First-principles data

Within r2SCAN, the (10-1) face of CuHg12Cd11O24 (C2/m) is found to have an IP of 5.78 eV. Within r²SCAN+rVV10, the (10-1) surface of Hg3Cd8CrTe12 (P1) is found to have a surface energy γ of 0.34 J m⁻².